{"formula": "Ti(NH)F3* fragmentation step giving TiF3* + NH* on a TiN(100) slab with an N/Ti mixed termination", "xc": "rev-vdW-DF2", "Ti-N distance in the transition state (breaking bond) [Å]": 3.96, "magnitude of the transition state's imaginary frequency (rigid slab) [cm-1]": 136, "net Bader charge on the adsorbate in the transition state [e]": -1.22, "zero-point correction to the forward barrier [eV]": -0.05}